{"compound": "TlNO2", "space_group": "P3121, no. 152", "method": "MGGAC", "hole mass (harmonic mean over directions) [m_e]": 1.298}
{"compound": "RbCsH2Cl4", "space_group": "I422, no. 97", "method": "LDA", "remark": "doubtful", "hole mass (harmonic mean over directions) [m_e]": 1.514}
{"compound": "NbRb3S2Te2", "space_group": "Fmm2, no. 42", "method": "HISS", "remark": "doubtful", "hole mass (harmonic mean over directions) [m_e]": 0.989}
{"compound": "Sc3Ga4AlAs8", "space_group": "Pm", "method": "LDA", "remark": "doubtful", "hole mass (harmonic mean over directions) [m_e]": 0.201}